DFT results

When the Co-on-Ni substitutional defect at a CsCl-type NiAl Σ5 (310)[001] symmetric tilt CSL boundary (solute concentration per unit boundary area: 3.86 nm⁻²) is calculated with LDA (remark: the solute's site lies off the boundary plane; the functionals differ on the solute's moment), the Co impurity moment is 0.12 μ_B. When cubic Si (Fd3̄m) (fully relaxed (111)[11̄0] shear deformation) is calculated with r²SCAN, the separation of the neighboring silicon atoms pulled apart most when sheared to 17.5% strain is 2.383 Å, the separation of the neighboring silicon atoms pulled apart most when sheared to 21% strain is 2.393 Å, the separation of the neighboring silicon atoms pulled apart most when sheared to 24.5% strain is 2.404 Å, the separation of the neighboring silicon atoms pulled apart most when sheared to 28% strain is 2.417 Å, the separation of the neighboring silicon atoms pulled apart most when sheared to 31.5% strain is 2.431 Å and the separation of the neighboring silicon atoms pulled apart most when sheared to 35% strain is 2.445 Å. When V_O defect in amorphous InGaZnO₄ generated with a cooling rate of 3 K/ps (simulation cell of 168 atoms, sample ID 5, Fermi level at the conduction band bottom, energies vs. ½O₂) is calculated with HISS (remark: a learned potential made the glass; not checked against measurements), the formation energy E^f[X^q] of the lowest-energy site, q = +2 is 3.18 eV and the formation energy E^f[X^q] of the lowest-energy site, q = 0 is 3.13 eV. We ran optB88-vdW//r2SCAN+rVV10 on the reaction N-H* + HfCp(OMe)3 → N-Hf(C5H5)(OMe)2* + MeOH (HfCp(OMe)3 = (cyclopentadienyl)trimethoxohafnium) at a full inhibitor layer of acetylacetone (enol) (bound by Hacac + NH2* → C5H7O2* + NH3; 3.4 per nm²), less one molecule per cell, on amorphous Si3N4 with 4.3 NH2 and 4.3 NH per nm² (1.16 nm² cell) (remark: not checked against measurements; its edge-sharing tetrahedra may be unusually reactive; one patch of a glass that a learned potential made; the slab has a lower form) and found that its transition-state energy relative to the separated reactants is 0.76 eV, its reaction barrier from the adsorbed state is 1.74 eV, its TS energy on the inhibited surface relative to that on the uninhibited surface, each at its best site is 1.39 eV, its ΔE, separated reactants → adsorbed products is 0.38 eV and its reaction energy from the separated reactants to the separated products is 0.68 eV. We ran rev-vdW-DF2//r2SCAN+rVV10 on the etch reaction NiCl2(s) + PF3(g) → NiCl2(PF3)(g) of crystalline NiCl₂ (R-3m) (remark: only r2SCAN+rVV10 has a lab check's verdict; another spin state is close in energy; its electronic state is in doubt) and found that its overall ΔE per removed atom is 1.40 eV. We ran scalar-relativistic r2SCAN on a single gas-phase pair of neutral Ne and Pt atoms (lowest state found, impact parameter b = 0, vs. E_cm) (remark: not checked against measurements; lacks spin-orbit coupling, which matters here) and found that its r_min(E = 1 eV) is 2.003 Å, its r_min(E = 3 eV) is 1.694 Å, its r_min(E = 10 eV) is 1.437 Å, its r_min(E = 30 eV) is 1.217 Å and its r_min(E = 100 eV) is 0.969 Å. We ran r²SCAN on a Zn atom (bonded to 4 O; 2.41 Å from the defect) at interstitial H (charge -1; as H on metal; nearest metals Zn at 1.6 Å, Zn at 1.7 Å, Zn at 2.4 Å, Zn at 2.6 Å and Zn at 3.1 Å) in amorphous In-Zn oxide (In:Zn = 1:5) (remark: such values missed their lab check; a learned potential made the glass; usually not the lowest form at this charge) and found that its ⁶⁷Zn NMR quadrupolar coupling parameter C_Q is 32.6 MHz and its electric-field-gradient (EFG) asymmetry η is 0.42. When one impact of a neutral 8 eV He atom on bare W(100) (incident along the normal, on a line that passes 1.16 Å from W at the top and 1.63 Å from W at the top, slab at 0 K, at the moment of the greatest force on the projectile) is calculated with PBEsol on r2SCAN geometries (remark: not checked against measurements; one trajectory, not a mean), the potential energy with respect to the substrate at rest and the projectile at infinite separation is 6.52 eV.